First-principles data

Formula, Space group, Method, Remark, "E_mix (ref. ZnSiN2 and MgSiN2, both I-42d) [meV/atom]"
tetragonal MgZnSi2N4, I-4, PBEsol, doubtful: it relaxed to a cell whose proportions differ from the given one's by over 8%, -4.191